Calculated properties

- ordered Si3.5Ge0.5C3 (R3m), at 1 GPa: rev-vdW-DF2 (remark: doubtful: the cell's symmetry or starting geometry may have kept it from a lower structure) V/N 11.8 Å^3/atom
- SnFe (C2/m), spins alternating (010) planes: BEEF-vdW density of states within about 0.4 eV of the Fermi energy 0.830 states/eV per atom, largest local magnetic moment (spin contribution) 2.082 μ_B; vs lab value: SnFe (P6/mmm): ordered moment = 1.55 μB (for Fe, 4.2 K)
- CoV3ScO8 (Cc): r2SCAN net magnetic moment μ 0.08 Bohr magnetons per atom
- InCd2SbO6 (R3): MACE-MPA-0 (machine-learned potential) V/N 13.0 Å^3/atom